Calculated properties

Crystal	Case	Method	Remark	⁷³Ge A-tensor principal component with the smallest absolute value [MHz]	Germanium-73 hyperfine tensor eigenvalue with the middle absolute value [MHz]	⁷³Ge principal hyperfine coupling constant (largest in magnitude) [MHz]
germanium-I	C_Ge–V_Ge center, at the measured lattice, charge -1, spin 1/2, about Cs symmetry, nucleus: Ge with 4 Ge at 2.44 to 2.48 Å, 3.55 Å from the atom with the most spin	hybrid DFT (HSE06)	sensitive to the k-mesh; the isotropic part lacks core polarization	-11.0	-11.2	-19.3